Computed values

At the r2SCAN level, monoclinic Na2Tl2IrO6 (#12) shows a magnitude of the spin contribution to the iridium magnetic moment in the presence of SOC of 0.44 Bohr magnetons and a spin contribution to the total magnetic moment with SOC of 0.87 μB per formula unit.

At the r2SCAN level, monoclinic Hf3Mn2Si4 (#12) shows a magnitude of the spin contribution to the manganese magnetic moment in the presence of SOC of 2.47 Bohr magnetons.

At the r²SCAN+rVV10 level, Cu2U3O8(CO3)2(OH)2·4H2O (P-1) shows a magnitude of the spin contribution to the copper magnetic moment in the presence of SOC of 0.72 Bohr magnetons and a spin contribution to the total magnetic moment with SOC of 1.99 μB per formula unit.

At the r²SCAN+U level, tetragonal Ra2CoF6 (#139) shows a magnitude of the spin contribution to the cobalt magnetic moment in the presence of SOC of 2.59 Bohr magnetons.

At the r²SCAN+rVV10 level, orthorhombic Cs3NpS4 (#65) shows a magnitude of the spin contribution to the neptunium magnetic moment in the presence of SOC of 2.18 Bohr magnetons and a magnitude of the spin contribution to the sulfur magnetic moment in the presence of SOC of 0.10 Bohr magnetons.

At the r2SCAN level, tetragonal Mn5Pd4Au (#123) shows a magnitude of the spin contribution to the manganese magnetic moment in the presence of SOC of 4.14 Bohr magnetons.

At the r2SCAN level, Fr2KEuF6 (Fm-3m) shows a magnitude of the spin contribution to the europium magnetic moment in the presence of SOC of 5.84 Bohr magnetons and a spin contribution to the total magnetic moment with SOC of 5.97 μB per formula unit.

At the r2SCAN level, monoclinic MgMnPa2O8 (#5) shows a magnitude of the spin contribution to the manganese magnetic moment in the presence of SOC of 2.50 Bohr magnetons.

At the r2SCAN level, hexagonal Th2Co7 shows a magnitude of the spin contribution to the thorium magnetic moment in the presence of SOC of 0.29 Bohr magnetons and a spin contribution to the total magnetic moment with SOC of 8.22 μB per formula unit.

According to r2SCAN, RbAmO2 (R-3m) has a magnitude of the spin contribution to the americium magnetic moment in the presence of SOC of 5.27 Bohr magnetons and a spin contribution to the total magnetic moment with SOC of 5.83 μB per formula unit.

According to r2SCAN, orthorhombic GdOs2CP (#63) has a magnitude of the spin contribution to the gadolinium magnetic moment in the presence of SOC of 6.93 Bohr magnetons.

At the r²SCAN+U level, rhombohedral AgPuCl6 (#148) shows a magnitude of the spin contribution to the plutonium magnetic moment in the presence of SOC of 3.28 Bohr magnetons.